tetragonal CaZnO2 (P-4m2); DFT-PBEsol; ΔEf -2.1 eV atom⁻¹
orthorhombic CsAuCuTe2 (Cmme); MACE-MPA-0 (machine-learned potential); B0 14 GPa
hexagonal Sr4Ta2O9 (P6_3/m); DFT-r2SCAN; ΔEf -3.3 eV atom⁻¹
orthorhombic Sc2HfP2 (Immm); DFT-r2SCAN; ΔEf -1.2 eV atom⁻¹
tetragonal Cs2ZnF5 (P4/mmm), -1% biaxial strain in the (001) plane; DFT-PBEsol; cell volume per atom 21 Å^3/atom
Ag3Sb (Pmmn); DFT-PBEsol; minimum optical phonon frequency ω_min at the Γ point (imaginary modes negative) 52.28 cm-1
BaSr3Mg2P4 (Cm); DFT-HSE06 (remark: doubtful: it includes the strain energy of another functional's geometry); formation energy referenced to the Cmc21 phases of Ba2MgP2 and Sr2MgP2 16.83 meV per atom
Pb4SSe2Te (R3m); DFT-r2SCAN; ΔEf -0.6 eV atom⁻¹
monoclinic HfPtSe2Te2 (Pm); HSE06+D3(BJ); cell volume per atom 24 Å^3/atom
tetragonal lithium thioantimonate (I-42m); DFT-r2SCAN (remark: doubtful: two programs disagree under PBEsol); linear birefringence (e-ray index minus o-ray index) 0.067
tetragonal barium zirconate (I4/mcm), -1.5% biaxial strain in the (001) plane; PET-OMat-S+D3(BJ) (machine-learned potential); energy relative to the unstrained structure 5.995 meV per atom; mean in-plane normal stress in the tension-positive convention -4.339 GPa
monoclinic Nb2AlC (Cm); DFT-PBEsol; cell volume per atom 14 Å^3/atom
tetragonal MgBeGe2P4 (I-4), +1% biaxial strain in the (110) plane; DFT-PBEsol; cell volume per atom 20 Å^3/atom
orthorhombic Al2In2PAsSb2 (Fmm2), -2% uniaxial strain along [100]; DFT-HSE06; cell volume per atom 28 Å^3/atom
monoclinic Al4N3P (Pm); TPSS; harmonic mean of the directional hole effective masses 0.402 m0
CaSn2 (P-3m1); DFT-HSE06; cell volume per atom 31 Å^3/atom
HfZr4Zn (P4/mmm); DFT-PBEsol; B0 102 GPa
rhombohedral Mg3ZnSi2O8 (R-3m), on the lattice of Mg3ZnGe2O8; DFT-PBEsol; ε(0) 11
rhombohedral Sr2PtCu (R3m); MACE-MPA-0 (machine-learned potential) (remark: without LO-TO splitting); highest-frequency Γ mode without LO–TO splitting 175 cm-1
tetragonal SrZn3S4 (P4/mmm); PET-OMAD-S (machine-learned potential); cell volume per atom 19 Å^3/atom
tetragonal ScY2AlN4 (I-4); M06-HF; calculated minimum direct energy gap 8.486 eV
monoclinic InGaY4N6 (Cm); evGW@r2SCAN; calculated bandgap energy 2.1 eV
rhombohedral SrBi2In2O7 (R32); MS-PBEl; harmonic mean of the directional hole effective masses 2.826 m0
trigonal YHfNbO6 (P-31c), on the lattice of LaHfNbO6; DFT-PBEsol (remark: without LO-TO splitting); highest-frequency Γ mode without LO–TO splitting 667 cm-1
orthorhombic calcium peroxide (Cmcm); AFQMC; crystal binding energy relative to isolated atoms 4.527 eV atom⁻¹
L12 Pd3Sn (Pm-3m), -0.75% biaxial strain in the (111) plane; DFT (LDA); minimum optical phonon frequency ω_min at the Γ point (imaginary modes negative) 116.3 cm-1
cubic Cs2LiGaF6 (Fm-3m); DFT-PBEsol; minimum optical phonon frequency ω_min at the Γ point (imaginary modes negative) -57.74 cm-1; orientationally averaged electronic relative permittivity εr,∞ 2.482; direction-averaged n(0) 1.575; linear birefringence (e-ray index minus o-ray index) 0.000
BaSrPd2Ga2 (P-3m1); DFT-PBEsol; electrical resistivity at 300 K 28 uOhm cm
Hf2GeS4Se2 (Cm), -0.5% uniaxial strain along [010]; B3LYP; calculated minimum direct energy gap 1.686 eV
rhombohedral AgNaSn2F6 (R3); DFT-PBEsol; calculated bandgap energy 2.9 eV
A15 Nb3Ir; PBEsol+DMFT; maximum PM-phase persistent d-shell moment 0.050 μ_B; largest instantaneous d-shell magnetic moment 1.719 μ_B; m*/m_band 1.087
orthorhombic Fe2InB2 (Cmmm); rVV10; net spin moment 0.0 Bohr magnetons per atom